{"formula": "(21-30) 180° domain wall in wurtzite GaP", "case": "IDB* inversion domain boundary, kinks every 2½ unit cells, wall step by motion of these kinks", "xc": "DFT (PBEsol)", "remark": "not checked against measurements", "wall energy [mJ/m²]": 272.3, "barrier for the whole wall to move one step [mJ/m²]": 186.7, "change in polarization across the wall [μC/cm²]": 189.0}
{"formula": "180° domain wall on the (110) plane of Pca2_1 Hf0.5Zr0.5O2", "case": "with the tetragonal pattern kept and the polar layers shifted by half a cell, cations ordered in planes that alternate along a", "xc": "r2SCAN meta-GGA", "remark": "not checked against measurements", "wall energy [mJ/m²]": 362.9, "barrier for the whole wall to move one step (with oxygen staying in its cation tetrahedron) [mJ/m²]": 23.4, "change in polarization across the wall (with oxygen staying in its cation tetrahedron) [μC/cm²]": 103.9}
{"formula": "(10-10) 180° domain wall in wurtzite GaN", "case": "zigzag polarity-inversion boundary (IDB*), +3% strain along both axes perpendicular to the polar axis", "xc": "DFT (PBEsol)", "remark": "not checked against measurements", "wall energy [mJ/m²]": 265, "barrier for the whole wall to move one step [mJ/m²]": 423.9, "change in polarization across the wall [μC/cm²]": 246.4}
{"formula": "180° domain wall on the (100) plane of Pca2_1 HfO2", "case": "ε_biax = -2% in the plane ⊥ polar axis, tetragonal pattern kept, polar layers shifted by ½ cell", "xc": "HSE06 on r2SCAN+rVV10 geometries", "remark": "not checked against measurements", "wall energy [mJ/m²]": 517.6}
{"formula": "the 180° domain wall on (10-10) in wurtzite Al0.083In0.917N", "case": "the zigzag inversion boundary IDB*, one random arrangement of 216 sites", "xc": "PBEsol on r2SCAN+rVV10 geometries", "remark": "not checked against measurements", "wall energy [mJ/m²]": 211, "mean barrier for the wall to move one step, held flat [mJ/m²]": 388}
{"formula": "the 180° domain wall on (11-20) in wurtzite BeO", "case": "the armchair inversion boundary, at -4% biaxial strain across the polar axis", "xc": "r2SCAN+rVV10", "remark": "not checked against measurements", "wall energy [mJ/m²]": 314.6, "barrier for the whole wall to move one step [mJ/m²]": 388.4, "field that removes the barrier for the whole wall to move at 0 K [MV/cm]": 40, "change in polarization across the wall [μC/cm²]": 275.4}
{"formula": "the 180° domain wall on (10-10) in wurtzite ZnO", "case": "the zigzag inversion boundary IDB*, at +2% biaxial strain across the polar axis", "xc": "DFT (PBEsol)", "remark": "not checked against measurements", "wall energy [mJ/m²]": 139.9, "barrier for the whole wall to move one step [mJ/m²]": 171.5, "change in polarization across the wall [μC/cm²]": 153.9}
{"formula": "180° domain wall on the (010) plane of Pca2_1 Hf0.929Y0.036Nb0.036O2", "case": "tetragonal pattern in antiphase across the wall, in-register polar layers, local Pbca (space group 61) arrangement, 168-site random-alloy model, one configuration only", "xc": "HSE06 on r2SCAN+rVV10 geometries", "remark": "not checked against measurements", "wall energy [mJ/m²]": -26}